Task: estimate the PBEsol result for V$_3$Cr$_4$ [R$\bar{3}$] (5 GPa).
Answer: V/N 12 Å³ per atom

Q: What does LDA give for Cu2ZnSiSe2Te2 [C2]?
A: The m$_h$* (harmonic average over directions) is 0.193 m0.

Task: estimate the r2SCAN result for Nb$_3$Hf$_3$GeSi$_2$ [P$\bar{6}$2m].
Answer: E$_f$ -0.6 eV per atom

Q: What does r2SCAN give for MgZrCoIn [F$\bar{4}$3m] (fixed MgZrIrIn cell)?
A: The polycrystalline longitudinal sound velocity is 2.816 km s⁻¹, the transverse sound velocity v$_t$ of the polycrystalline aggregate is 2.435 km s⁻¹ and the Debye temperature from elastic wave velocities is 288.8 K.

Task: estimate the SevenNet-l3i5 (machine-learned potential) result for Ba2Cd2Sb2O [I4/mmm].
Answer: V/N 30 Å³ per atom

Task: estimate the HSE06 result for TiTaIrRu$_5$ [Pmm2] (fixed TiTaIrCo$_5$ cell).
Answer: computed electronic band gap 0.0 eV

Q: What does r²SCAN+D3(BJ) give for TaMoReSe$_6$ [Cm] (under +1.5% shear between [001] and [010])?
A: The E$_{strained}$ − E$_{unstrained}$ is 0.623 meV per atom and the shear stress τ is 0.637 GPa.

Q: What does PBEsol give for V$_9$MoW [Cm] (3 GPa)?
A: The DOS within ~0.4 eV of E$_F$ is 1.328 states/eV per atom.

Q: What does rev-vdW-DF2 give for Pt$_2$PdSe$_6$ [P$\bar{3}$1m] (under +0.75% shear between [11$\bar{2}$0] and [1$\bar{1}$00])?
A: The DOS within ~0.2 eV of E$_F$ is 0.272 states/eV per atom, the E$_{strained}$ − E$_{unstrained}$ is 0.186 meV per atom and the shear stress τ is 0.385 GPa.

Q: What does PET-OMat-S (machine-learned potential) give for CoAu$_7$ [I4/mmm] (remark: not the ground state; without LO-TO splitting)?
A: The maximum zone-center phonon frequency (no LO-TO splitting) is 148 cm⁻¹.

Task: estimate the TASK result for Sc2Si4O11 [P-1] (-0.8% uniaxial strain along [100]).
Answer: computed E$_g$^dir 5.626 eV

Task: estimate the PBEsol result for CaPdSi [P2$_1$/c].
Answer: a 5.818 Å, length of lattice vector b 5.668 Å, lattice constant c 7.706 Å, theoretical density 5.076 g/cm^3, mean distance to the closest neighbouring atom 2.573 Å and conventional-cell β 116.0 deg

Task: estimate the SevenNet-0 (machine-learned potential) result for ScAsSb [P4/nmm].
Answer: lowest zone-centre optic mode frequency (negative when imaginary) -64.63 cm⁻¹

Task: estimate the LDA result for Hf4TiNbN6 [P3m1] (+1.8% shear strain between [0001] and [1-100]).
Answer: DOS within ~0.4 eV of E$_F$ 0.337 states/eV per atom, E$_{strained}$ − E$_{unstrained}$ 2.562 meV per atom and shear stress τ 4.264 GPa

Task: estimate the MS-PBEl result for D019 WCo3 [P63/mmc] (-1.2% biaxial strain in the (0001) plane).
Answer: DOS within ~0.2 eV of E$_F$ 0.622 states/eV per atom, spin polarization near the Fermi level 16.30 % and largest on-site spin moment 0.523 Bohr magnetons

Task: estimate the vdW-DF result for HfGeSi$_2$O$_8$ [P3] (-1.6% equibiaxial strain in (0001)).
Answer: computed electronic band gap 4.8 eV

Q: What does BEEF-vdW give for ordered Ba$_{0.25}$Ca$_{0.75}$S [Cmmm]?
A: The m$_h$* (harmonic average over directions) is 0.611 m0.

Q: What does HSE06+D3 give for tetradymite (Bi$_2$Te$_2$S) (under +2.25% shear between [1$\bar{1}$00] and [0001])?
A: The mean distance to the closest neighbouring atom is 3.001 Å, the d$_{min}$(Te–first shell) is 3.014 Å and the maximum distance from Te to its first-shell neighbors is 3.019 Å.

Q: What does r2SCAN give for Lu2Pd5B4 [Fmmm]?
A: The DOS within ~0.4 eV of E$_F$ is 0.470 states/eV per atom.

Q: What does PBEsol give for ordered Na$_{0.8}$Li$_{0.2}$I [R$\bar{3}$m] (+1% equibiaxial strain in (11$\bar{2}$0))?
A: The electron effective mass is 0.26 m0.

Q: What does r2SCAN give for Ti$_2$MoCu [Fm$\bar{3}$m]?
A: The E$_f$ is -0.1 eV per atom.

Q: What does PBEsol give for Bi$_3$O$_4$Br [P4/mmm]?
A: The E$_f$ is -1.3 eV per atom.

Q: What does revTPSS give for GePbC2 [P3m1] (at 4 GPa)?
A: The DOS within ~0.4 eV of E$_F$ is 0.119 states/eV per atom.

Q: What does r2SCAN give for CaBi2TiO6 [R3] (at 8 GPa)?
A: The computed electronic band gap is 3.2 eV.